Computed values

r2SCAN+rVV10 predicts that orthorhombic KCs3H4 in Cmmm has an electric field gradient Vzz at K of 0.54 ×10²¹ V/m², an asymmetry parameter of the electric field gradient at K of 0.79, a magnitude of CQ(K) of 0.791 MHz and a highest NQR transition frequency for K of 0.435 MHz.